Simulation summary

We ran r2SCAN+rVV10 on amorphous Y65Zr35 oxide (remark: a learned potential made the glass) and found that its gravimetric density is 5.312 g/cm³, its modulus of elasticity is 118.519 GPa, its mean cationic coordination number ⟨CN⟩ is 6.365, its average bond length is 2.234 angstrom and its formation energy per atom (E_form) is -3.784 eV atom⁻¹. When melt-quenched amorphous 57.5Al₂O₃–25.2SiO₂–17.3TiO₂ (mol%) is calculated with r2SCAN+rVV10 (remark: a learned potential made the glass), the specific mass is 3.06 g/cm³. We ran r2SCAN+rVV10 on melt-quenched amorphous 31In₂O₃–27.8Ga₂O₃–41.3ZnO (mol%) (remark: a learned potential made the glass) and found that its specific mass is 6.09 g/cm³. When melt-quenched amorphous 88ZrO₂–12TiO₂ (mol%) is calculated with r2SCAN+rVV10 (remark: a learned potential made the glass), the gravimetric density is 5.298 g/cm³, the modulus of elasticity is 140.558 GPa, the mean cationic coordination number ⟨CN⟩ is 6.429, the average bond length is 2.114 angstrom and the formation energy per atom (E_form) is -3.617 eV atom⁻¹.